DFT results

r2SCAN gives a Bi_Nb center in B-niobia (remark: this charge state isn't settled) a nearest-neighbour Bi–O distance, charge state +2 of 2.01 Å and a displacement of Bi from the lattice site in charge state +2 of 0.21 Å.